According to DFT-PBEsol, Hf0.5Zr0.5O2:Sc (Pca2₁, 6.25% cation-site substitution, 1.56% of O sites vacant for charge balance) ((001) layer biaxially strained by -1%, one Hf15Zr15Sc2O63 quasirandom cell, no configurational averaging) (remark: not checked against measurements) has a unit-cell edge length a of 5.181 Å, a b-axis length of 4.984 Å and a lattice constant c of 5.100 Å.
According to PW6B95-D3(BJ)//ωB97X-D3(BJ), the gas-phase reaction Si(CH3)3(N(CH3)2) + cyclo[NHSiH2NHSiH2] → Si(CH3)3(cyclo[NSiH2NHSiH2]) + HN(CH3)2 (second reactant: a molecular model of a silazane ring of two Si; surface modeled: silicon nitride) (remark: not checked against measurements; a structure keeps a stray imaginary mode) has a ΔH_rxn at 298 K of -29.8 kJ/mol.
At the a mean-field microkinetic model on rev-vdW-DF2 (worse than guessing on published processes) level, iridium thermal ALD on Ir(111), metal precursor IrCl(CO)3, co-reactant 1,3-C6H8 (1,3-cyclohexadiene) (doses: 10 Pa for 2 s then 100 Pa for 10 s, with 5 s purges, chd: 1,3-cyclohexadiene) (remark: this model missed its lab check; the model has no sink for the precursor's carbon, so any that stays limits growth; no sign that the precursor is stable; the film may be impure; near this end, may be a numerical spike; near this end, a gap in growth may be false, as a full layer can jam in the model) shows an upper bound of the ALD temperature window, 50–400 °C scan of 100 °C.
At the HSE06 on r²SCAN geometries level, an In atom (neighbours O at 2.07, 2.14, 2.18, 2.22, 2.31 and 2.32 Å; nearest metal Zn at 2.99 Å; 4.77 Å from the defect) at an O vacancy holding one H (charge 0; as H on metal; the missing O was bonded to 2 In and 2 Zn; nearest metals In at 1.9 Å, Zn at 2.0 Å, Zn at 2.2 Å, In at 2.7 Å and Zn at 3.5 Å) in amorphous In-Ga-Zn-O (In:Ga:Zn = 1:1:2) (remark: not checked against measurements; a learned potential made the glass; this method's Ga and In couplings were 30 to 70% too small in two measured radicals; the isotropic part lacks core polarization; this form is never the stable one in HSE06) shows a ¹¹⁵In isotropic hyperfine coupling constant of 53.1 MHz, a ¹¹⁵In hyperfine interaction along the principal axis of weakest coupling of 52.4 MHz, a ¹¹⁵In hyperfine coupling tensor principal component (intermediate in magnitude) of 52.5 MHz and a ¹¹⁵In hyperfine coupling tensor principal component (largest in magnitude) of 54.2 MHz.
At the DD-PBE0 on r²SCAN geometries level, an excess K atom in non-crystalline GeO2 (E_F at midgap) (remark: not checked against measurements; a learned potential made the glass) shows a preferred charge state of 1 e.
At the PBE0-D3(BJ)//ωB97X-D3(BJ) level, the reaction BCl2(O2CH)(g) + e⁻ → BCl2⁻(g) + O2CH(g) (remark: not checked against measurements) shows a reaction threshold energy from thermochemistry at 0 K of 4.19 eV.
At the transition-state theory on ωB97M-V//r²SCAN+rVV10 level, the reaction [C4H10O3P]H* + HfI4 → [C4H10O3P]HfI3* + HI at a full inhibitor layer of butylphosphonic acid (bound by BuPO3H2 + OH* → PC4H10O3* + H2O; 3.3 per nm²) on amorphous HfO2 with 6.7 OH per nm² (1.19 nm² cell, gas at 10 Pa) (remark: not checked against measurements; from a constrained structure, not a true saddle; one patch of a glass that a learned potential made; the top may be a constrained point on the way into the layer; with estimated vibrations) shows an Arrhenius activation energy E_a with the adsorbed state as initial state, T = 250 °C of 0.17 eV, a log10 of the first-order rate constant for reaction of the adsorbed species, in s⁻¹, at 250 °C of 10.4, a lg(k_rev/s⁻¹), T = 250 °C of 4.0 and a log10 of the reactive uptake coefficient at 250 °C of -1.4.
At the CCSD(T)//ωB97X-D3(BJ) level, gaseous GaF3(CO) (name: carbonyltrifluorogallium) (remark: not checked against measurements; DFT may falsely share the charge between the ion's pieces) shows an IE_ad (cation made up of loosely associated fragments) of 12.57 eV.
At the rev-vdW-DF2//r²SCAN+rVV10 level, the reaction Ti(NMe2)4 → Ti(NMe2)3* + NMe2* (dissociative adsorption) on bare Mo(110) surface (surface cell area 1.12 nm²) (remark: not checked against measurements) shows a reactant adsorption energy (negative if bound) of -3.10 eV, a product energy referenced to the separated reactants of -2.73 eV and a reaction energy for the lowest-energy site found, from separated reactants to product of -3.49 eV.
According to r²SCAN+rVV10, BCl3/NiSi(010), clean surface, Pnma setting (b shortest) (coverage 0.89 per nm², reacted: split into BCl2 (on Ni and Si) and Cl (on Si), 1 B-Cl bond opened) (remark: not checked against measurements; the thin slab distorts; the surface is metastable, as it has a lower form; other products may be lower) has an energy change on reactive adsorption of the gas-phase molecule (negative if exothermic) of -1.98 eV.
According to DFT (LDA), o-ZrO2:Ce (Pca2₁, 12.5% of cations) with the dopants filling successive neighbouring cation planes stacked along [100] (stress-free Zr28Ce4O64 supercell, uniform polarization switching with interchange of the polar and nonpolar layers) (remark: not checked against measurements) has a ferroelectric switching barrier of 18.2 meV per formula unit, a ΔE between final and initial polarization states, E_final − E_initial, with dopants kept on their original sites of -0.2 meV per formula unit and a c-axis spontaneous polarization, half the polarization change on switching of 51.7 μC/cm2.
At the B3LYP-D4/C-PCM with no outer waters level, [Sn(NH2OH)(OH)4(H2O)] (solvent: water) (distorted octahedral, singlet, ligand bound by 1 amine N, protonated at O on N; ligand, in any protonation state: hydroxylamine) shows a distance from the most positive H to its bonded O atom of 0.973 Å, a zero point energy E_ZP of 314.4 kJ/mol and a coordination number of Sn of 6.